First-principles data

With PET-OMat-S (machine-learned potential), we obtain for rhombohedral Ti4Ru intermetallic in #166 a bulk elastic modulus of 132 GPa.
With PBEsol, we obtain for the (110) facet of monoclinic Rb2Te5 (rubidium telluride) in #12 (20.2 Å thin film) a specific surface energy of 0.15 J m-2.
Calculations on a neutral B vacancy (site 2 of 3) in Fe3B7O13Cl in R3c (48-atom cell) with r2SCAN yield a theoretical largest energy gap near the Fermi level of 1.036 eV and a theoretical electronic gap between occupied and empty levels of 0.000 eV.
With SCAN, we obtain for the (110) facet of orthorhombic GaAl2P3 (gallium aluminum phosphide) in #36 (7.6 Å thin film) a theoretical smallest valence-to-conduction band gap at the same k-point of 2.254 eV.
Calculations on Sc4CN in C2/m with TM yield a theoretical Eg of 0.00 eV.
Calculations on the (100) facet of tetragonal FePdP (iron palladium phosphide) in #129 (10.8 Å thin film) with LDA yield an electronic density of states near the Fermi level (within about 0.2 eV) of 0.882 states/eV per atom, a spin polarisation in the vicinity of the Fermi level of -26.14 % and a maximum spin magnetic moment on a single atom of 1.968 Bohr magnetons.
With HSE06, we obtain for the (110) facet of monoclinic FePdNi4 intermetallic in #12 (12.8 Å thin film) a theoretical Eg of 0.00 eV.
Calculations on triclinic Cu3AgHg2Si2S8 in #1 with PBEsol yield a theoretical Eg of 0.50 eV.
Calculations on monoclinic LiMg3Rh4Zn4 intermetallic in #8 with PBEsol yield an average volume per atom of 14.1 A^3/atom.
Calculations on Ru-site Ir (IrRu) in tetragonal WRuNi2 intermetallic in #123 (1 out of 8) with optB88-vdW yield an electronic density of states near the Fermi level (within about 0.4 eV) of 0.778 states/eV per atom.
With LDA, we obtain for In-site Ga (GaIn) in trigonal Ge2BiInTe5 in #156 (1 out of 4) an electronic density of states near the Fermi level (within about 0.4 eV) of 0.297 states/eV per atom.
With r2SCAN, we obtain for the (110) surface of Pt4AuCu in P4/mmm (7.8 Å film) a mean NN distance of 2.681 Å, an extent of the slab's atomic coordinates along the surface normal of 6.242 Å and a closest atom–atom distance of 2.586 Å.
With PBEsol, we obtain for a neutral Cu monovacancy (VCu) in tetragonal Rh3CuAl2 intermetallic in #123 (calculated in a cell of 24 atoms) an electronic density of states near the Fermi level (within about 0.4 eV) of 0.669 states/eV per atom.
Calculations on rhombohedral In6AlP7 (indium aluminum phosphide) in #160 with HSE06 yield a theoretical largest energy gap near the Fermi level of 1.619 eV and a theoretical electronic gap between occupied and empty levels of 1.619 eV.
With HSE06, we obtain for neutral O at an interstitial site (O_i) in hexagonal Pd6Cu2Ge (palladium copper germanide) in #189 (vs. pure elements, 27 atoms/cell) (remark: doubtful: it includes the strain energy of another functional's geometry) a defect formation enthalpy ΔHf of 0.85 eV.
Calculations on Co2AgAl4 in R-3m with PBEsol yield a lowest optical phonon frequency at Γ (imaginary shown as negative) of 54.52 cm-1.
Calculations on a sheet of Ti2TeSe6 with HISS yield an E_vac − E_VBM of 6.15 eV.
Calculations on a neutral Mo vacancy (site 3 of 3) in NbMo5PtAg in Pmm2 (32-atom cell, from the pure elements) with PET-MAD-S 1.6 (machine-learned potential) yield a defect formation enthalpy ΔHf of 2.16 eV.
With DD-r2SCANH, we obtain for Sr-site Ba (BaSr) (8-fold site) in triclinic Sr2B2S5 in #1 (1 out of 8) a theoretical largest energy gap near the Fermi level of 4.723 eV and a theoretical electronic gap between occupied and empty levels of 4.723 eV.
With HLE17, we obtain for Pd-site Au (AuPd) in MoSi2-type Ti2Pd in #139 (1 out of 9) an electronic density of states near the Fermi level (within about 0.4 eV) of 1.002 states/eV per atom.
Calculations on BaPtZn in P63/mmc with PET-OMat-S (machine-learned potential) yield an elastic stiffness coefficient c44 of 19.30 GPa, a Hill-averaged Poisson ratio of 0.360, a longitudinal sound velocity vl (polycrystalline) of 2.933 km s⁻¹, a transverse wave speed cT in a polycrystalline solid of 1.371 km s⁻¹ and a Debye temperature ΘD from the average sound velocity of 153.3 K.
Calculations on the (010) facet of orthorhombic MgZnS2 (magnesium zinc sulfide) in #26 (20.3 Å thin film) with mBEEF yield a theoretical smallest valence-to-conduction band gap at the same k-point of 3.445 eV.
Calculations on monoclinic InGaAl2P2Sb2 in #8 with PET-OMAD-S (machine-learned potential) yield an average volume per atom of 25.5 A^3/atom.
Calculations on tetragonal RuPdGa2 intermetallic in #123 with PET-MAD-S 1.6 (machine-learned potential) yield an average volume per atom of 13.8 A^3/atom.
Calculations on the (110) surface of TaMn5Al4 in P4/mmm (8.4 Å film) with PBEsol yield a net magnetic moment μ of 0.93 μB/atom.
With PBEsol, we obtain for trigonal U2N2S in #164 a lattice parameter a of 3.741 Å and a length of lattice vector c of 6.375 Å. When it is measured, a = 3.826 Å (hexagonal La2O3 type).
With PET-OMat-S (machine-learned potential), we obtain for monoclinic Y2PdGa2 intermetallic in #12 a Hill-averaged shear modulus GH of 29.67 GPa, a Young's modulus (Voigt–Reuss–Hill average) of 79.03 GPa, a Hill-averaged Poisson ratio of 0.332, a longitudinal sound velocity vl (polycrystalline) of 4.266 km s⁻¹, a transverse wave speed cT in a polycrystalline solid of 2.141 km s⁻¹ and a Debye temperature ΘD from the average sound velocity of 256.2 K.
Calculations on monoclinic Na5SbO5 in #12 with HSE06 yield an average volume per atom of 13.1 A^3/atom.
Calculations on a neutral Al monovacancy (VAl) (site 1 of 3) in orthorhombic PtAgCuAl3 intermetallic in #25 (vs. pure elements, 24 atoms/cell) with PBEsol (remark: doubtful) yield a defect formation enthalpy ΔHf of 2.52 eV.
Calculations on In-site Mg (MgIn) (site 1 of 2) in tetragonal Sc12TiIn3 intermetallic in #123 (1 out of 6) with PET-OMAD-S (machine-learned potential) yield a ΔE_sub of 1.49 eV.
Calculations on a neutral As monovacancy (VAs) (site 2 of 3) in rhombohedral In3Ga4As7 (indium gallium arsenide) in #146 (calculated in a cell of 28 atoms) with HSE06 yield a theoretical largest energy gap near the Fermi level of 1.045 eV and a theoretical electronic gap between occupied and empty levels of 0.000 eV.
With r2SCAN, we obtain for Fr-site Ba (BaFr) in cubic Fr2AgAsBr6 in #225 (1 out of 8) (remark: doubtful) a ΔE_sub of -1.60 eV.